- unsupported (111) nanosheet comprising 5 cationic layers of m-ZrO$_{2}$ (P21/c), 1 O per face in a 49 Å² surface unit cell, each replaced with 2 Cl: r²SCAN+rVV10 (remark: not checked against measurements) interlayer relaxation between cation layers 1 and 2 relative to the bulk (numbered from the surface with the higher vacuum level) 0.1 %, interlayer relaxation between cation layers 2 and 3 relative to the bulk (numbered from the surface with the higher vacuum level) 0.4 %, interlayer relaxation between cation layers 3 and 4 relative to the bulk (numbered from the surface with the higher vacuum level) 0.0 %, interlayer relaxation between cation layers 4 and 5 relative to the bulk (numbered from the surface with the higher vacuum level) 0.0 %
- unsupported (011) nanosheet comprising 8 cationic layers of m-Hf$_{0.5}$Zr$_{0.5}$O$_{2}$ (P21/c), hafnium and zirconium occupying alternate planes, 2 H$_{2}$O added to each face of the 38 Å² cell: r²SCAN+rVV10 (remark: not checked against measurements; sensitive to the arrangement of H) interlayer relaxation between cation layers 1 and 2 relative to the bulk (numbered from the surface with the higher vacuum level) 0.8 %, interlayer relaxation between cation layers 2 and 3 relative to the bulk (numbered from the surface with the higher vacuum level) -0.7 %, interlayer relaxation between cation layers 3 and 4 relative to the bulk (numbered from the surface with the higher vacuum level) 1.4 %, interlayer relaxation between cation layers 4 and 5 relative to the bulk (numbered from the surface with the higher vacuum level) -0.1 %, interlayer relaxation between cation layers 5 and 6 relative to the bulk (numbered from the surface with the higher vacuum level) 1.5 %, interlayer relaxation between cation layers 6 and 7 relative to the bulk (numbered from the surface with the higher vacuum level) -0.9 %
- a free-standing (112) film of 8 cation layers cut from tetragonal (P42/nmc) HfO2, indexed on a 3.6 × 3.6 × 5.2 Å cell, with 1 × (3 O replaced by 2 N) on each face per 36 Å² cell: r²SCAN+rVV10 (remark: not checked against measurements; the film left that phase as it relaxed, and what it became depends on the search) interlayer relaxation between cation layers 1 and 2 relative to the bulk (numbered from the surface with the higher vacuum level) -18.0 %, interlayer relaxation between cation layers 2 and 3 relative to the bulk (numbered from the surface with the higher vacuum level) 6.8 %, interlayer relaxation between cation layers 3 and 4 relative to the bulk (numbered from the surface with the higher vacuum level) 7.7 %, interlayer relaxation between cation layers 4 and 5 relative to the bulk (numbered from the surface with the higher vacuum level) 6.8 %, interlayer relaxation between cation layers 5 and 6 relative to the bulk (numbered from the surface with the higher vacuum level) 7.6 %, interlayer relaxation between cation layers 6 and 7 relative to the bulk (numbered from the surface with the higher vacuum level) 7.0 %